Calculated properties

r2SCAN+rVV10 run on niobium subcarbide (P3̄m1), (0001) surface finished: surface formation energy = 2.90 J m⁻²
PBEsol run on CoNiSi4 (P4/mmm), interstitial F finished: interstitial fluorine binding energy = -0.31 eV, volume change on inserting one F atom = 7.5 Å3, change in total magnetic moment of the cell on adding one F atom = 0.00 Bohr magnetons